Calculations on CuPt4Ni3 [I4/mmm] with r2SCAN yield a net moment of 0.52 μB per atom.

With MS-B86bl, we obtain for YbMn2Ga2 [I4/mmm] (remark: not the ground state; 4f moments left out) a net moment of 1.20 μB per atom.

When Fe2B (Al2Cu type, I4/mcm) at ambient pressure is measured, the saturation moment per atom is 1.28 μB (bulk magnetic measurements). With LDA, we obtain for Fe2B [I4/mcm] (at 4.5 GPa) a net moment of 0.99 μB per atom.

With PBEsol+SOC, we obtain for GdOH [R-3m] a net moment of 2.32 μB per atom.